First-principles data

Compound, System, Functional, Remark, Result
ZrO2 (Pca2₁), "(001) film at -1% biaxial strain, single domain, axis 1 the long one and 3 along the polarization as counted from fluorite", LDA, not checked against measurements, piezoelectric constant e33 -1.49 C/m2; piezoelectric constant e31 -0.89 C/m2; piezoelectric constant e32 -1.75 C/m2; piezoelectric constant e15 -0.10 C/m2; piezoelectric constant e24 0.84 C/m2
polar Pca2₁ phase of ZrO2 with 12.5 cat.% Ta and N on 6.25% of anion sites, "stress-free, one quasi-random Zr28Ta4O60N4 cell, single domain, axis 1 the long one and 3 along the polarization as counted from fluorite", LDA, not checked against measurements, piezoelectric constant e33 -1.53 C/m2; piezoelectric constant e31 -1.36 C/m2; piezoelectric constant e32 -1.66 C/m2; piezoelectric constant e15 -0.27 C/m2; piezoelectric constant e24 0.83 C/m2
gadolinium- and silicon-doped Pca2_1 ZrO2 with the two dopants on 6.25% and 3.12% of the cation sites respectively and 1.56% of the O sites vacant for charge compensation, "stress-free, one quasi-random Zr29Gd2SiO63 cell, single domain, axis 1 the long one and 3 along the polarization as counted from fluorite", HSE06, not checked against measurements; functionals disagree widely, piezoelectric constant e33 -0.53 C/m2
"AlN (wurtzite), B content 16.7% and Y content 16.7% of cation sites", "stress-free, one quasi-random Al32B8Y8N48 cell, single domain", r²SCAN+rVV10, not checked against measurements, "piezoelectric constant e33 1.82 C/m2; piezoelectric constant e31 -0.49 C/m2; piezoelectric constant e15 -0.38 C/m2; effective thin-film piezoelectric coefficient e31,f -1.20 C/m2"
polar orthorhombic (Pca21) ZrO2 with Ce on 12.5% of the cation sites, "(111) film at -2% biaxial strain, one quasi-random Zr28Ce4O64 cell, single domain, axis 1 the long one and 3 along the polarization as counted from fluorite", LDA, not checked against measurements, piezoelectric constant e33 -2.88 C/m2; piezoelectric constant e31 -0.10 C/m2; piezoelectric constant e32 -1.85 C/m2; piezoelectric constant e15 0.12 C/m2; piezoelectric constant e24 1.08 C/m2
"Al0.75Sc0.25N (wurtzite), Ca content 4.17% and Zr content 4.17% of cation sites", "stress-free, one quasi-random Al32Sc12Zr2Ca2N48 cell, single domain", PBEsol, not checked against measurements, "piezoelectric constant e33 2.47 C/m2; piezoelectric constant e31 -0.74 C/m2; piezoelectric constant e15 -0.31 C/m2; effective thin-film piezoelectric coefficient e31,f -2.30 C/m2"
polar orthorhombic (Pca21) ZrO2 with Dy on 18.8% of the cation sites and compensating vacancies on 4.69% of the O sites, "stress-free, one quasi-random Zr26Dy6O61 cell, single domain, axis 1 the long one and 3 along the polarization as counted from fluorite", PBEsol, not checked against measurements; the polar phase is strongly distorted; a more distorted form of the stress-free polar phase is lower, piezoelectric constant e33 -0.10 C/m2; piezoelectric constant e31 0.81 C/m2; piezoelectric constant e32 -0.17 C/m2; piezoelectric constant e15 0.24 C/m2; piezoelectric constant e24 0.85 C/m2
polar o-phase of ZrO2 (space group Pca2_1) doped with Ta at 12.5% of cation sites and charge-balanced by vacancies on 3.12% of cation sites, "stress-free, one quasi-random Zr27Ta4O64 cell, single domain, axis 1 the long one and 3 along the polarization as counted from fluorite", PBEsol, not checked against measurements, piezoelectric constant e33 -1.77 C/m2; piezoelectric constant e31 -1.78 C/m2; piezoelectric constant e32 -1.78 C/m2; piezoelectric constant e15 -0.25 C/m2; piezoelectric constant e24 0.87 C/m2
Gd-doped wurtzite Al0.83Sc0.17N with Gd on 8.33% of cation sites, "stress-free, one quasi-random Al36Sc8Gd4N48 cell, single domain", r2SCAN, not checked against measurements, "piezoelectric constant e33 2.01 C/m2; piezoelectric constant e31 -0.68 C/m2; piezoelectric constant e15 -0.31 C/m2; effective thin-film piezoelectric coefficient e31,f -1.64 C/m2"
"layer-doped Pca21 HfO2 (Al cation fraction 12.5%, adjacent cation planes parallel to the ab plane filled in succession, charge compensated by vacancies on 3.12% of the O sublattice)", "stress-free, Hf28Al4O62 cell, single domain, axis 1 the long one and 3 along the polarization as counted from fluorite", PBEsol, not checked against measurements, piezoelectric constant e33 -1.13 C/m2; piezoelectric constant e31 -1.85 C/m2; piezoelectric constant e32 -1.21 C/m2; piezoelectric constant e15 -0.35 C/m2; piezoelectric constant e24 0.83 C/m2
polar orthorhombic (Pca21) Hf0.5Zr0.5O2 with Y on 6.25% of the cation sites and Ta on 6.25% of the cation sites, "(001) film at +2% biaxial strain, one quasi-random Hf14Zr14Y2Ta2O64 cell, single domain, axis 1 the long one and 3 along the polarization as counted from fluorite", LDA, not checked against measurements, piezoelectric constant e33 -2.21 C/m2; piezoelectric constant e31 -2.36 C/m2; piezoelectric constant e32 -1.77 C/m2; piezoelectric constant e15 -0.45 C/m2; piezoelectric constant e24 0.59 C/m2
"GaN (wurtzite), Zn content 8.33% and Hf content 8.33% of cation sites", "(0001) film at -2% biaxial strain, one quasi-random Ga40Zn4Hf4N48 cell, single domain", r²SCAN+rVV10, not checked against measurements, "piezoelectric constant e33 0.80 C/m2; piezoelectric constant e31 -0.66 C/m2; piezoelectric constant e15 -0.41 C/m2; effective thin-film piezoelectric coefficient e31,f -0.91 C/m2"